Computed values

slab model of the tetragonal HfO2 (101) surface (P42/nmc, free-standing, 5 cation layers), orientation given for a 3.6 × 3.6 × 5.2 Å bulk cell, 1×2 slab cell, adsorbate-free by one-shot HSE06 on r²SCAN+rVV10 orbitals and geometries (remark: not checked against measurements) → parent-crystal ΔE vs. bulk monoclinic (P21/c) 155.5 meV per cation
freestanding (111)-oriented Hf0.5Zr0.5O2 thin film 5 cation layers thick, cut from the ferroelectric orthorhombic Pca2_1 phase, spontaneous polarization along c, Hf and Zr on alternating atomic planes, 2:1 F-for-O exchange, 4 O replaced per 45 Å² of each surface by r²SCAN+rVV10 (remark: not checked against measurements) → parent-crystal ΔE vs. bulk monoclinic (P21/c) 38.7 meV per cation, E_vac at the face with positive polarisation charge referenced to E_vac at the face with negative polarisation charge -0.69 eV, ionization energy shift with respect to the bare film (referenced to the bulk band edge, average of both faces) 1.69 eV
freestanding (001)-oriented ZrO2 thin film 6 cation layers thick, cut from the ferroelectric orthorhombic Pca2_1 phase, polar axis ∥ c, H2O coverage of 2 per 27 Å² cell on each face, face signs from as-cut P by r²SCAN on r²SCAN+rVV10 geometries (remark: not checked against measurements) → parent-crystal ΔE vs. bulk monoclinic (P21/c) 50.0 meV per cation